DFT results

crystal  case  functional  average distance between the defect B and its 4 neighbouring Si atoms in a supercell of 64 lattice sites sampled at a single k-point [Å]  d(Li–B) at the defect (64-atom host supercell, 1 k-point) [Å]
silicon  B(Si)-Li(i) associate, charge state 0, C_3v symmetry  HSE06 at r2SCAN's lattice  2.126  2.207